When GaMgNi₂ (Fm3̄m) (compare: mixture) is calculated with LDA, the DFT-LDA atomic volume is 11.98 Å3/atom and the LDA formation energy is -0.364 eV atom⁻¹.